Simulation summary

We ran r2SCAN meta-GGA on an In atom (neighbours O at 2.05, 2.09, 2.13 and 2.26 Å; nearest metal Ga at 3.19 Å; 2.76 Å from the defect) at an O vacancy (charge +2; the missing O was bonded to 1 In and 2 Ga; nearest metals Ga at 2.4 Å, Zn at 2.7 Å, Ga at 2.7 Å, In at 2.8 Å and Zn at 2.8 Å) in InGaZnO4 (amorphous, quench rate = 3 K/ps) (remark: not checked against measurements; a learned potential made the glass; without the cell's charged background, about 0.2 eV higher per unit of positive charge; with the core hole its sign may differ) and found that its initial-state contribution to the In 1s binding energy shift from the average over In atoms in the defect-free film is 1.12 eV and its initial-state chemical shift of the In 1s XPS binding energy from the same atom's defect-free value is 0.45 eV.